Simulation summary

| Formula | Symmetry | Case | Method | Remark | Result | experiment |
|---|---|---|---|---|---|---|
| Ag2InAlTe4 | I-4 | - | r²SCAN | without LO-TO splitting | highest-frequency Γ mode without LO–TO splitting 298 cm^-1 | - |
| Al2NP | P3m1 | - | PET-OMat-S (machine-learned potential) | - | C44 54.54 GPa; polycrystalline Poisson's ratio ν (Hill average) 0.275; hardness (Vickers, empirical estimate) 9.033 GPa; polycrystalline longitudinal elastic wave velocity v_l 8.454 km s⁻¹; transverse elastic wave velocity in the polycrystal 4.712 km s⁻¹; Debye temperature derived from elastic moduli 630.0 K | - |
| Ga3Al3TeSe2S3 | P31m | +1% biaxial strain in the (0001) plane | DSH+SOC | - | computed bandgap 2.35 eV | - |
| Hf4AlSiC2 | P-6m2 | on the lattice of Ti4AlSiC2 | r²SCAN | - | resistivity ρ at 300 K 15.3 micro-ohm cm | - |
| zinc-blende InP | - | +3.6% shear strain between [110] and [001] | HSE | - | computed E_g (direct) 1.256 eV | unstrained InP (F-43m): band gap = 1.35 eV (300 K) |
| SrCaCd2 | Amm2 | - | GGA-PBEsol | - | polycrystalline Poisson's ratio ν (Hill average) 0.319; polycrystalline longitudinal elastic wave velocity v_l 3.063 km s⁻¹; transverse elastic wave velocity in the polycrystal 1.581 km s⁻¹; Debye temperature derived from elastic moduli 167.2 K | - |
| Mg2V2O7 | C2/m | - | PET-MAD-S 1.6 (machine-learned potential) | - | lowest optical phonon frequency at Γ (imaginary shown as negative) 97.62 cm^-1 | - |
| Li2LaBiSe4 | P2/m | - | GGA-PBEsol | - | Debye temperature derived from elastic moduli 222.2 K | - |